First-principles data

Hf₂H₄SeS₃ (Cm, no. 8); TASK (remark: doubtful); m_h* (harmonic average over directions): 0.409 m_e
Pb2SnZnS4 (Pm); r2SCAN; m_h* (harmonic average over directions): 0.653 m_e
Cu₂CdTiS₄ (I4̄2m, no. 121); r2SCAN; m_h* (harmonic average over directions): 1.124 m_e
RbKLi₂Se₂ (P4mm, no. 99); PBEsol; m_h* (harmonic average over directions): 0.901 m_e; modulus of rigidity (Hill average): 14.85 GPa; Young's modulus (Voigt–Reuss–Hill average): 37.09 GPa; C11: 50.14 GPa; C12: 10.50 GPa
BaAgBiS₃ (P2₁/m, no. 11); LDA (remark: doubtful); m_h* (harmonic average over directions): 1.424 m_e
Tl₂Ga₃P₃S₃ (Pm, no. 6); TASK (remark: doubtful); m_h* (harmonic average over directions): 1.232 m_e
Li₃AlGa₂O₆ (C2/m, no. 12); HSE06 (remark: doubtful); m_h* (harmonic average over directions): 1.630 m_e
CuAgGa₂Br₈ (C2, no. 5); PBEsol+D3(BJ) (remark: doubtful); m_h* (harmonic average over directions): 2.033 m_e